Computed values

We ran r2SCAN+rVV10 on the reaction Ta-O + CH3OH → Ta-OCH3 + H-O of one molecule with one Ta-O bond in non-crystalline Ta₂O₅ (TS for attack on Ta with 6 O ligands, at one bond of length 1.9 Å selected for a low transition state, leaving O attached to 2 Ta at 130° relative to the bond) (remark: a learned potential made the glass; other bonds change too; the attacked bond doesn't fully break) and found that its ν_imag (rest of the glass frozen) is 230 1/cm, its Ta(attacked)–O(leaving) distance is 2.02 Å, its distance between the attacked Ta and the O of the molecule is 2.42 Å, its separation of the migrating hydrogen from the molecule-derived oxygen is 1.33 Å and its interatomic distance between the departing O and the migrating H is 1.09 Å.